DFT results

When MgTe (space group Pmmn) is calculated with r2SCAN+rVV10, the Mg phonon band center is 224 cm^-1 and the Te phonon band center is 89 cm^-1.

We ran r2SCAN on Ba3CaRu2O9 (space group P-3m1) (at 600 K) and found that its phonon frequency at 50% of cumulative κ_lat (grain size 100 nm) is 73 cm^-1 and its phonon frequency at 90% of cumulative κ_lat (grain size 100 nm) is 303 cm^-1.

When IrPTe (space group Pbca) is calculated with HSE06+SOC, the carrier concentration n = p in the undoped material at 900 K is 1.2e+16 cm^-3.

We ran r2SCAN+U on SrNi2(PO4)2 (space group P-1) and found that its Sr phonon band center is 131 cm^-1, its Ni phonon band center is 213 cm^-1, its P phonon band center is 639 cm^-1 and its O phonon band center is 514 cm^-1.

When electrons in the conduction band of huntite-type dysprosium aluminoborate is calculated with r2SCAN+SOC, the 900 K Seebeck coefficient when doped to 1e+18 carriers per cubic centimeter is -782 μV K⁻¹, the 900 K Seebeck coefficient when doped to 1e+19 carriers per cubic centimeter is -583 μV K⁻¹, the 900 K Seebeck coefficient when doped to 1e+20 carriers per cubic centimeter is -384 μV K⁻¹ and the 900 K Seebeck coefficient when doped to 1e+21 carriers per cubic centimeter is -182 μV K⁻¹.

When electrons in MgCdSeS (space group P3m1) is calculated with r2SCAN+SOC, the maximum power factor divided by relaxation time at 300 K is 1.7 ×10¹⁰ W/(m K² s), the maximum power factor divided by relaxation time at 600 K is 4.8 ×10¹⁰ W/(m K² s) and the maximum power factor divided by relaxation time at 900 K is 8.6 ×10¹⁰ W/(m K² s).

When SrAu2O4 (space group I41/a) is calculated with r2SCAN+SOC, the intrinsic a-axis conductivity normalised by the relaxation time τ at 900 K is 0.00010 ×10¹⁸ per Ω m s and the c-axis electrical conductivity per relaxation time σ/τ of the undoped material at 900 K is 0.00011 ×10¹⁸ per Ω m s.

We ran r2SCAN on sodium indate (NaInO2) (space group R-3m) (at 300 K) and found that its cubic force at classical thermal amplitudes (% of harmonic) is 20, its four-phonon scattering as a percentage of all scattering of heat-carrying phonons is 7 and its percentage contribution of tunneling to thermal conductivity is 2.

When InSe3 (space group P1) is calculated with HSE06+SOC, the Seebeck coefficient S (undoped, DOS scattering, 900 K) is -755 μV K⁻¹.

When La2ScCrS6 (space group P21/c) (at 600 K) is calculated with r2SCAN, the median MFP of heat-carrying phonons is 18 nm, the κ-weighted median phonon speed is 2.6 km s⁻¹ and the median τ of heat-carrying phonons is 6.4 ps.

We ran r2SCAN and HSE06 on barium hexahydroxocuprate(II) (Ba2Cu(OH)6) (space group P21/c) and found that its static relative permittivity is 11.

We ran r2SCAN and r2SCAN+rVV10 on C2H10As2N2O4 (space group C2/c) and found that its static relative permittivity is 6.